Computed values

- In2GaP2Sb (Cm), (010) surface, 6.3 Å film: GW (G0W0@PBEsol) computed band gap 1.22 eV
- (1 1 0) B2 LaTl surface, 13.9 Å thick: mBEEF work function 3.20 eV
- Ca2RhPt3Sn4 (P-4m2), neutral Rh-on-Pt antisite (4-fold site), 30-atom cell, from the pure elements: DFT (PBEsol) formation energy 0.07 eV
- AlLuMgO₄ (R3m): SevenNet-l3i5 (machine-learned potential) shear modulus (Hill average) 71.43 GPa, Young's modulus (Hill average) 185.8 GPa, elastic constant C11 241.8 GPa, elastic constant C12 112.3 GPa, elastic constant C13 110.9 GPa, elastic constant C33 243.7 GPa
- Sc4Zr5 (I4/mmm), (110) surface, 20.2 Å film: r2SCAN+D3(BJ)-ATM density of states within about 0.2 eV of the Fermi level 1.376 states/eV per atom
- B₂Ta₃, (101) thin film, around 9 Å in thickness: HISS density of states within about 0.2 eV of the Fermi level 0.315 states/eV per atom
- As₃W₂ (C2/m), tungsten-site zinc (Zn_W) (8-fold site), 1 of 12 replaced: r2SCAN+SOC density of states within about 0.4 eV of the Fermi level 0.380 states/eV per atom
- GaIn₆Sb₇ (P1), neutral indium vacancy (V_In) (site 4 of 6), 28-atom supercell, referenced to the pure elements: PET-MAD-S 1.6 (machine-learned potential) formation energy 2.68 eV
- (1 0 1) Ag₄Al₃ surface (I4/mmm), 8.5 Å thick: PET-OMat-S (machine-learned potential) surface energy 0.90 J/m²
- Ba4SnS5 (I4/m): DFT-LDA (remark: doubtful) reflectance at 589 nm 20.30 %, extinction coefficient at 589 nm 0.031
- CuHfScSe₄ (Imma), copper-site cobalt (Co_Cu), 1 of 4 replaced: r2SCAN+rVV10 (remark: doubtful: the moment doesn't fit the electron count, so bands are partly filled on this k-mesh) computed gap between filled and empty levels 0.000 eV
- (0 0 1) Ca₂CdSb₂ surface (Pnma), 8.7 Å thick: HSE03 electron affinity 2.54 eV